vdW-DF-cx gives a sheet of SiSTe in P21/c (1 layer) an ionization energy of 5.5 eV. r2SCAN+D3(BJ)-ATM gives Hg substituting for Tl in TlGaF6 in R-3 (1 in 4) a substitutional energy of 3.6 eV.